Bi2AgPt in P-3m1, #164 by r²SCAN+rVV10 -> shear modulus 24 GPa, Young's modulus 65 GPa
Al3Fe4Mn in P4/mmm, #123 by r²SCAN -> shear modulus 71 GPa, Young's modulus 179 GPa
CsO2 (cesium superoxide) in C2/m, #12 by r²SCAN -> shear modulus 8 GPa, Young's modulus 22 GPa
TaS in R-3m by r²SCAN+rVV10 -> shear modulus 39 GPa, Young's modulus 97 GPa
RhZrSb in F-43m, #216 by r²SCAN+rVV10 -> shear modulus 71 GPa, Young's modulus 183 GPa
AlAgTeSe in I212121, #24 by r²SCAN -> shear modulus 17 GPa, Young's modulus 46 GPa
NaK2As in P63/mmc, #194 by r²SCAN -> shear modulus 12 GPa, Young's modulus 29 GPa
Sr3Si2As4 in C2/c by r²SCAN+rVV10 -> shear modulus 33 GPa, Young's modulus 81 GPa
Fe2O5P in C2/c, #15 by r²SCAN+U -> shear modulus 69 GPa, Young's modulus 183 GPa
In2O5P in P-1, #2 by r²SCAN -> shear modulus 52 GPa, Young's modulus 133 GPa
Al12Pt7Sr2 in P-6, #174 by r²SCAN -> shear modulus 48 GPa, Young's modulus 129 GPa
Bi2O5 in C2/c, #15 by r²SCAN -> shear modulus 49 GPa, Young's modulus 126 GPa
Cs2CaBr4 in I4/mmm by r²SCAN+rVV10 -> shear modulus 7 GPa, Young's modulus 19 GPa
Y3Pt2Ga9 in Immm by r²SCAN -> shear modulus 60 GPa, Young's modulus 149 GPa
MnHf in Fd-3m, #227 by r²SCAN -> shear modulus 75 GPa, Young's modulus 180 GPa
Ca2H3Br in P-3m1, #164 by r²SCAN -> shear modulus 29 GPa, Young's modulus 72 GPa
Ca3(BO3)P in P63/mmc by r²SCAN -> shear modulus 49 GPa, Young's modulus 119 GPa
RuTc in P-6m2, #187 by r²SCAN -> shear modulus 189.2 GPa, Young's modulus 477 GPa
Bi2TeS2 in R3m by r²SCAN+rVV10 -> shear modulus 21 GPa, Young's modulus 52 GPa
LiSrPO4 (lithium strontium phosphate) in P61, #169 by r²SCAN -> shear modulus 43 GPa, Young's modulus 108 GPa
LiSb3O4Cl2 in Amm2 by r²SCAN+rVV10 -> shear modulus 29 GPa, Young's modulus 76 GPa
chalcopyrite AgGaS2 in I-42d by r²SCAN+rVV10 -> shear modulus 18 GPa, Young's modulus 51 GPa; vs expt.: shear modulus = 19 GPa, Young's modulus = 52 GPa
AgSn2Te3 in P-3m1 by r²SCAN -> shear modulus 18 GPa, Young's modulus 49 GPa
V2In2O7 in Fd-3m, #227 by r²SCAN+U -> shear modulus 66 GPa, Young's modulus 179 GPa
ordered In0.25Al0.75Sb in P-43m, #215 by r²SCAN+rVV10 -> shear modulus 29 GPa, Young's modulus 74 GPa
Ba2SiSe3S in P21, #4 by r²SCAN+rVV10 -> shear modulus 18 GPa, Young's modulus 46 GPa
chromium gallium carbide MAX phase, spin-paired calculation by r²SCAN -> shear modulus 136 GPa, Young's modulus 333 GPa
ZrLi2S3 in C2/m, #12 by r²SCAN -> shear modulus 33.6 GPa, Young's modulus 83 GPa
MgHgZn2Te4 in I-42m by r²SCAN+rVV10 -> shear modulus 18 GPa, Young's modulus 47.1 GPa
Mn6ScSi6 in P6/mmm, #191 by r²SCAN -> shear modulus 127 GPa, Young's modulus 303 GPa
Zr2S3 in C2/m, #12 by r²SCAN -> shear modulus 50 GPa, Young's modulus 125 GPa
α-LiGaO2 in R-3m by r²SCAN -> shear modulus 88 GPa, Young's modulus 218 GPa